AgCd₂GaO₄ (No. 31) was studied in DFT (r2SCAN), where its formation energy equals -1.27 eV/atom.

Within r2SCAN-L, CdIn₄O₈Zn (No. 160) (remark: doubtful: it includes the strain energy of another functional's geometry) is found to have a formation energy of -1.66 eV/atom.

Within MS-B86bl, Co₅MnNi₂ (No. 139) (remark: doubtful: it includes the strain energy of another functional's geometry) is found to have a formation energy of -0.07 eV/atom.

AsGd₅Sb₄ (No. 139) was studied in MS-PBEl (remark: doubtful: it includes the strain energy of another functional's geometry), where its formation energy equals -1.21 eV/atom.

Within DFT (LDA), NSnTi₂ (No. 166) (remark: doubtful: it includes the strain energy of another functional's geometry) is found to have a formation energy of -1.30 eV/atom.

Within DFT-PBEsol, CrTi₂ (No. 63) is found to have a formation energy of 0.05 eV/atom.

IrSiY₂ (No. 38) was studied in AM05 (remark: doubtful: it includes the strain energy of another functional's geometry), where its formation energy equals -0.85 eV/atom.

Within SevenNet-0 (machine-learned potential), AgFPbSe (No. 129) is found to have a formation energy of -1.02 eV/atom.